## SrHBr (P4/nmm, tetragonal)
DFT (PBE) results
electron effective mass: 0.56 mₑ

## Hg2Sb2Se5S, sheet
DFT (PBE) results
electron effective mass: 0.17 mₑ

## BiTeCl (P63mc), sheet, 2 layers
PBE+D3(BJ) results
electron effective mass: 0.18 mₑ

## Li₂CdCl₄ (Fd3̄m, cubic)
DFT (PBE) results
electron effective mass: 0.42 mₑ

## WMoSe₃Te (C2/m, monoclinic)
PBE+D3(BJ) results
electron effective mass: 0.50 mₑ

## 2H-WSSe, two-dimensional (2D) nanosheet, 1 layer thick
DFT-LDA results
electron effective mass: 0.66 mₑ

## MgCdZn₃Se₅ (Imm2, orthorhombic)
DFT-LDA results
electron effective mass: 0.09 mₑ

## SiGe₃N₄O₂ (P1, triclinic)
mBJ results
electron effective mass: 0.43 mₑ

## PbF₄ (I4/mmm, tetragonal), two-dimensional (2D) nanosheet, 2-layer stack
r2SCAN+rVV10 results
electron effective mass: 0.82 mₑ

## Sc3In2AlN6 (C2/m)
DFT (PBEsol) results
electron effective mass: 0.52 mₑ

## In₃AlGa₂N₆ (Cm, monoclinic)
PBE+D3(BJ) results
electron effective mass: 0.09 mₑ

## NaLiZrMoO₆ (R3, rhombohedral)
revTPSS results
electron effective mass: 1.60 mₑ

## 1T-HfS₂ (P3̄m1, trigonal), two-dimensional (2D) nanosheet, 2-layer stack
DFT-LDA results
electron effective mass: 0.41 mₑ

## Li3Al2GaO6 (C2/m)
DFT-LDA results
electron effective mass: 0.53 mₑ

## GaAlSbAs (Pm, monoclinic)
DFT-LDA results
remark: doubtful: the gap is so narrow that the bands may be inverted
electron effective mass: 0.04 mₑ

## Al5SbPAs3 (Cm)
r2SCAN meta-GGA results
remark: doubtful
electron effective mass: 0.33 mₑ

## Sn₂GeSe₆ (R3̄, rhombohedral)
MS2 results
electron effective mass: 0.27 mₑ

## BiSb₅Se₂Te₇ (Cm, monoclinic), two-dimensional (2D) nanosheet, 2-layer stack
r2SCAN+D3(BJ) results
electron effective mass: 0.12 mₑ

## Na₃AgO (Pm3̄m, cubic)
DFT (PBEsol) results
remark: doubtful: the gap is so narrow that the bands may be inverted
electron effective mass: 0.18 mₑ

## GaSe (C2/m), sheet, 1 layer
DFT-LDA results
electron effective mass: 0.25 mₑ

## ScInN₂ (Pmmn, orthorhombic)
DFT (PBEsol) results
electron effective mass: 0.81 mₑ

## W₂Mo₃S₃Se₇ (Cm, monoclinic)
r2SCAN+D3(BJ) results
remark: doubtful
electron effective mass: 0.64 mₑ

## Sn₂S₃Se (Cm, monoclinic), two-dimensional (2D) nanosheet, 1 layer thick
DFT-LDA results
remark: doubtful
electron effective mass: 0.35 mₑ

## Ba₃PbTi₄O₁₂ (I4mm, tetragonal)
PBE+U results
remark: doubtful
electron effective mass: 1.01 mₑ

## HfTiN₂BrCl (Pm, monoclinic)
PBE+D3(BJ) results
remark: doubtful
electron effective mass: 0.50 mₑ

## AuI (P4₂/ncm, tetragonal), two-dimensional (2D) nanosheet, 2-layer stack
PBE+D3(BJ) results
electron effective mass: 0.74 mₑ

## In₂ClBr (Amm2, orthorhombic)
rev-vdW-DF2 results
electron effective mass: 0.24 mₑ

## Sn₂GeSi₃N₈ (Pm, monoclinic)
r2SCAN meta-GGA results
electron effective mass: 0.34 mₑ

## SeS₁₁ (C2, monoclinic)
PBE+D3(BJ) results
remark: doubtful
electron effective mass: 1.33 mₑ

## ZrSnGeSi3N8 (R3m)
GLLB-SC results
electron effective mass: 0.23 mₑ

## Cd₂InSbS₄Br₂ (Cm, monoclinic)
DFT (PBE) results
electron effective mass: 0.35 mₑ

## SnPS₃ (R3̄, rhombohedral)
r2SCAN+rVV10 results
remark: doubtful: differences from other cells or methods may come from unequal k-meshes, smearings or other settings
electron effective mass: 0.94 mₑ